Computed values

Calculations on Nd2Ni2Ga (Immm) with r2SCAN yield a crystallographic density Dx of 8.05 g cm⁻³, an E_compound − E_competing phases of 1 meV/atom and a DOS at the Fermi level of 0.70 per eV per atom.
With VASP (PBEsol with hybrid band edges), we obtain for SnSe (dopant: Na, doping density: 10^16.3/cm³, growth: 550 °C at anion share 1) (remark: in holes, at the solubility limit) a base-10 logarithm of the doping limit per cm³ of 20.16.
Calculations on monoclinic YCuSe₂ (P2/m) with r2SCAN yield a crystallographic density Dx of 5.58 g cm⁻³, an E_compound − E_competing phases of 7 meV/atom and an atomisation energy per atom of 4.69 eV atom⁻¹. In the lab, YCuSe2 (trigonal, P-3) shows a density of 5.57 g/cm³ (X-ray).
With PySCF (B3LYP, small basis), we obtain for B(C(F)(C(F)(F)F)C(F)(F)F)(C(F)(F)C(F)(F)F)Cl, 100 °C an oxide-surface transition-state energy of 0.19 eV and a reaction energy E_rxn on the oxide substrate of -0.58 eV.
With our DFT code (PBEsol), we obtain for SiC: 4H-SiC with 3 C removed, structure a740ee an E − E_start of -0.77 eV.
Calculations on AlN with 3% GaN, doped with 10^15.8 cm⁻³ Mg, grown at 1100 °C with anion share 1 with VASP (PBEsol with hybrid band edges) yield an acceptor binding energy of 1.20 eV.
Calculations on the half-Heusler LuAuPb (111) surface with r²SCAN+rVV10 yield a γ_surf of 1.4 J/m².
With r²SCAN+rVV10, we obtain for orthorhombic SrLuCuSe₃ (Cmcm) a magnetization M of 0.0 μ_B/atom.